Calculations on TiF4 in Fdd2 with r2SCAN yield a frequency of the lowest Γ-point optical mode (negative values denote imaginary frequencies) of 66.16 cm-1, an average electronic part of the relative permittivity of 2.517 and a static refractive index n(0) averaged over directions of 1.586.